| Formula | System | Method | Remark | Result |
|---|---|---|---|---|
| interstitial O in amorphous In-Ga-Zn oxide (In:Ga:Zn = 2:1:3) | at a site where it rests at charge 0 as a peroxide ion, with O bonded to In at 2.16 Å, In at 2.25 Å, In at 2.29 Å, and O bonded to Zn at 2.07 Å, Zn at 2.10 Å, Fermi level at the conduction band minimum, against ½O2 | HISS | a learned potential made the glass; not checked against measurements, and a related check on crystals missed; one site in one model | E^f (q = 0) 0.88 eV |
| interstitial O in amorphous In-Ga-Zn oxide (In:Ga:Zn = 4:1:1) | at a site where it rests at charge 0 as a peroxide ion, with O bonded to In at 2.12 Å, In at 2.29 Å, and O bonded to Ga at 2.07 Å, In at 2.17 Å, In at 2.49 Å, Fermi level at the conduction band minimum, against ½O2 | DD-PBE0 | a learned potential made the glass; not checked against measurements, and a related check on crystals missed; one site in one model; includes a lasting rearrangement of the glass | E^f (q = -2) -1.60 eV |
| W(110) with adsorbed HCOO | - | rev-vdW-DF2 | this method missed its lab check | E_form (ref. H2O(g), CH4(g), H2(g)) -0.20 eV |
| CNH on Al/Co-terminated CoAl(110) | - | rev-vdW-DF2 | this method missed its lab check | E_form (ref. CH4(g), NH3(g), H2(g)) 1.35 eV |
| CH3C adsorbed on Ru(10-11) | - | rev-vdW-DF2 | this method missed its lab check | ΔE_f [CH4(g)/H2(g) reference] 0.43 eV |
| CCHCHCHC adsorbed on Al/Ni-terminated NiAl(110) | - | rev-vdW-DF2 | this method missed its lab check | ΔE_f [CH4(g)/H2(g) reference] 6.35 eV |
| CH3CHCH/θ-CuAl2(001) (Al-terminated) | - | rev-vdW-DF2 | this method missed its lab check | ΔE_f [CH4(g)/H2(g) reference] 1.89 eV |
| F occupying the oxygen site in amorphous 1:3:2 In-Ga-Zn oxide | for E_F at the conduction band minimum and ½F2 and ½O2 reservoirs, at the oxygen site formerly bound to gallium at 1.82 and 1.83 Å and zinc at 1.99 Å | DFT-r2SCAN | a learned potential made the glass; not checked against measurements; one site in one model; the ion has left its site, so it's more like an interstitial near a neutral vacancy | E^f (q = -1) 0.65 eV |